Computed values

transition-state theory on r2SCAN+rVV10 predicts that the reaction Ru(tmm)(CO)3 → Ru(tmm)(CO)2* + CO* (Ru(tmm)(CO)3 = tricarbonyl(trimethylenemethane)ruthenium) at a full inhibitor layer of 1,3-diisopropylimidazol-2-ylidene (bound by IiPr → IiPr*; 1.3 per nm²), less one molecule per cell, on bare copper(111) (A = 1.48 nm², P = 10 Pa) (remark: not checked against measurements; with estimated vibrations) has an activation energy for reaction out of the adsorbed state from the Arrhenius equation at 250 °C of 0.45 eV, a log10 A (s⁻¹), reaction from the adsorbed state, 250 °C of 13.1, a log10 of the rate constant from the adsorbed state in s⁻¹ at 250 °C of 8.8, a log10(k_−1/s⁻¹) for the reverse step at 250 °C of 2.2 and a log₁₀ of the forward reaction rate per surface site (s⁻¹) at 250 °C, back reaction ignored of 4.2.

transition-state theory on optB88-vdW//r2SCAN+rVV10 gives the reaction O-H* + Ru(tmm)(CO)3 → O-Ru(CO)3(tmm·H)* (Ru(tmm)(CO)3 = tricarbonyl(trimethylenemethane)ruthenium) on hydroxylated rutile SnO2(110), with 4.7 terminal OH and 4.7 bridging OH per nm² (1.29 nm² cell, gas at 10 Pa) (remark: r2SCAN+rVV10 missed its lab check on sticking probabilities; a lower path may exist; other bonds change too; sensitive to the slab's thickness) an activation energy for reaction out of the adsorbed state from the Arrhenius equation at 250 °C of 1.06 eV, a log10 of the rate constant from the adsorbed state in s⁻¹ at 250 °C of 2.0, a log10(k_−1/s⁻¹) for the reverse step at 250 °C of 4.8 and a log₁₀ of the forward reaction rate per surface site (s⁻¹) at 250 °C, back reaction ignored of -5.6.

transition-state theory on rev-vdW-DF2//r2SCAN+rVV10 predicts that the reaction O-H* + MoF6 → O-MoF5* + HF (with that O pulled off the surface in the product's settled form) on amorphous InGaZnO4 surface with an OH density of 6.9 nm⁻² (A = 1.16 nm², P = 10 Pa) (remark: this method missed its lab check on sticking probabilities; a lower, reacted state exists; includes a rearrangement of the surface; one patch of a glass that a learned potential made; other bonds change too; the slab has a lower form; with estimated vibrations) has an activation energy for reaction out of the adsorbed state from the Arrhenius equation at 250 °C of 0.95 eV and a log10 of the rate constant from the adsorbed state in s⁻¹ at 250 °C of 4.3.

transition-state theory on r2SCAN+rVV10 gives the reaction CoCp(CO)2 → Co(CO)2* + C5H5* (CoCp(CO)2 = dicarbonyl(cyclopentadienyl)cobalt) at a full inhibitor layer of butanethiol (bound by BuSH → C4H9S* + ½ H2; 6.1 per nm²) on bare cobalt(0001) (A = 1.47 nm², P = 10 Pa) (remark: not checked against measurements; from a constrained structure, not a true saddle; the inhibitors move aside, over an unknown barrier; the top may be a constrained point on the way into the layer; with estimated vibrations) an activation energy for reaction out of the adsorbed state from the Arrhenius equation at 250 °C of 3.63 eV, a log10 of the rate constant from the adsorbed state in s⁻¹ at 250 °C of -23.0 and a decadic logarithm of the reaction probability per incident molecule at 250 °C of -37.7.

transition-state theory on r2SCAN+rVV10 predicts that the reaction HfCp2Me2 → C12H15Hf* + H* (by C-H scission; HfCp2Me2 = bis(cyclopentadienyl)dimethylhafnium) at a full inhibitor layer of (dimethylamino)trimethylsilane (bound by SiMe3(NMe2) → SiC5H14N* + ½ H2; 1.9 per nm²), less one molecule per cell, on bare ruthenium(0001) (A = 1.57 nm², P = 10 Pa) (remark: not checked against measurements; an unconfirmed saddle; the inhibitors move aside, over an unknown barrier; with estimated vibrations) has an activation energy for reaction out of the adsorbed state from the Arrhenius equation at 250 °C of 0.35 eV, a log10 A (s⁻¹), reaction from the adsorbed state, 250 °C of 13.1, a log10 of the rate constant from the adsorbed state in s⁻¹ at 250 °C of 9.8 and a decadic logarithm of the reaction probability per incident molecule at 250 °C of 0.0.

transition-state theory on optB88-vdW//r2SCAN+rVV10 predicts that the reaction O-[C6H12BO2]* + MoO2Cl2 → O-MoO2Cl* + [C6H12BO2]Cl at a full inhibitor layer of pinacolborane (bound by HBpin + H* → BC6H12O2* + H2; 2.7 per nm²) on amorphous Al2O3 surface with an OH density of 7.2 nm⁻² (A = 1.11 nm², P = 10 Pa) (remark: not checked against measurements; an unconfirmed saddle; one patch of a glass that a learned potential made; the slab has a lower form; with estimated vibrations) has an activation energy for reaction out of the adsorbed state from the Arrhenius equation at 400 °C of 0.84 eV, a log10 of the rate constant from the adsorbed state in s⁻¹ at 400 °C of 5.3, a log10(k_−1/s⁻¹) for the reverse step at 400 °C of 10.7 and a decadic logarithm of the reaction probability per incident molecule at 400 °C of -6.5.

transition-state theory on rev-vdW-DF2//r2SCAN+rVV10 gives the reaction O-H* + Hf(NMe2)4 → O-Hf(NMe2)3* + HNMe2 (Hf(NMe2)4 = tetrakis(dimethylamido)hafnium) at a full inhibitor layer of (3-aminopropyl)triethoxysilane (bound by APTES + H* → SiC7H18NO2* + C2H6O; 1.7 per nm²), less one molecule per cell, on amorphous HfO2 surface with an OH density of 6.7 nm⁻² (A = 1.19 nm², P = 10 Pa) (remark: not checked against measurements; one patch of a glass that a learned potential made; the reference layer relaxed to a lower form; with estimated vibrations) an activation energy for reaction out of the adsorbed state from the Arrhenius equation at 250 °C of 0.34 eV, a log10 of the rate constant from the adsorbed state in s⁻¹ at 250 °C of 9.8, a log10(k_−1/s⁻¹) for the reverse step at 250 °C of 8.8 and a decadic logarithm of the reaction probability per incident molecule at 250 °C of -1.2.

transition-state theory on optB88-vdW//r2SCAN+rVV10 gives the reaction Ru(tmm)(CO)3 → Ru(CO)3* + tmm* (Ru(tmm)(CO)3 = tricarbonyl(trimethylenemethane)ruthenium) on Mo(110), with half a layer of O in threefold hollows (2×1) (1.12 nm² cell, gas at 10 Pa) (remark: r2SCAN+rVV10 missed its lab check on sticking probabilities; a lower, reacted state exists; crowded by its periodic images; with estimated vibrations) an activation energy for reaction out of the adsorbed state from the Arrhenius equation at 250 °C of 0.50 eV, a log10 of the rate constant from the adsorbed state in s⁻¹ at 250 °C of 8.9, a log10(k_−1/s⁻¹) for the reverse step at 250 °C of 8.3 and a log₁₀ of the forward reaction rate per surface site (s⁻¹) at 250 °C, back reaction ignored of 0.6.

transition-state theory on optB88-vdW//r2SCAN+rVV10 predicts that the reaction Ru(tmm)(CO)3 → Ru(tmm)(CO)2* + CO* (Ru(tmm)(CO)3 = tricarbonyl(trimethylenemethane)ruthenium) at a full inhibitor layer of (dimethylamino)dimethyl(octyl)silane (bound by SiMe2(nOct)(NMe2) → SiC12H28N* + ½ H2; 1.1 per nm²) on TiN (100), bare (A = 1.78 nm², P = 10 Pa) (remark: not checked against measurements; from a constrained structure, not a true saddle; other bonds change too; the top may be a constrained point on the way into the layer; with estimated vibrations) has an activation energy for reaction out of the adsorbed state from the Arrhenius equation at 250 °C of 0.93 eV, a log10 of the rate constant from the adsorbed state in s⁻¹ at 250 °C of 2.4, a log10(k_−1/s⁻¹) for the reverse step at 250 °C of 2.1 and a log₁₀ of the forward reaction rate per surface site (s⁻¹) at 250 °C, back reaction ignored of -5.6.

transition-state theory on r2SCAN+rVV10 gives the reaction Hf(NMe2)4 → C8H23HfN4* + H* (by C-H scission; Hf(NMe2)4 = tetrakis(dimethylamido)hafnium) at a full inhibitor layer of pinacolborane (bound by HBpin → BC6H12O2* + ½ H2; 2.7 per nm²) on bare tungsten(110) (A = 1.48 nm², P = 10 Pa) (remark: not checked against measurements; with estimated vibrations) an activation energy for reaction out of the adsorbed state from the Arrhenius equation at 250 °C of 2.11 eV, a log10 A (s⁻¹), reaction from the adsorbed state, 250 °C of 8.5, a log10 of the rate constant from the adsorbed state in s⁻¹ at 250 °C of -11.8 and a decadic logarithm of the reaction probability per incident molecule at 250 °C of -24.6.

transition-state theory on rev-vdW-DF2//r2SCAN+rVV10 gives the reaction MoCl5 → MoCl4* + Cl* at a full inhibitor layer of butylphosphonic acid (bound by BuPO3H2 → PC4H10O3* + ½ H2; 5.2 per nm²), less one molecule per cell, on bare cubic TaN(100), distorted (1.54 nm² cell, gas at 10 Pa) (remark: not checked against measurements; each molecule is taken to wait as the bound ion; from a constrained structure, not a true saddle; the adsorbed precursor is ionized, so this holds only at about one per cell; the ideal slab's distortion is peculiar to this cell; the reference layer relaxed to a lower form; the top may be a constrained point on the way into the layer; with estimated vibrations) an activation energy for reaction out of the adsorbed state from the Arrhenius equation at 400 °C of 1.37 eV and a log10 of the rate constant from the adsorbed state in s⁻¹ at 400 °C of 0.2.

transition-state theory on rev-vdW-DF2//r2SCAN+rVV10 gives the reaction O-H* + MoCl5 → O-MoCl4* + HCl at a full inhibitor layer of (dimethylamino)trimethylsilane (bound by SiMe3(NMe2) + H* → SiC3H9* + C2H7N; 3.3 per nm²), less one molecule per cell, on Si0.5Ge0.5(100), with OH on each dimer's Si and H on its Ge, on alternate sides of the row (1.22 nm² cell, gas at 10 Pa) (remark: not checked against measurements; an electron may have moved between the precursor and the surface; one random arrangement of the alloy; with estimated vibrations) an activation energy for reaction out of the adsorbed state from the Arrhenius equation at 400 °C of 0.84 eV, a log10 of the rate constant from the adsorbed state in s⁻¹ at 400 °C of 5.4, a log10(k_−1/s⁻¹) for the reverse step at 400 °C of 6.8 and a decadic logarithm of the reaction probability per incident molecule at 400 °C of -4.6.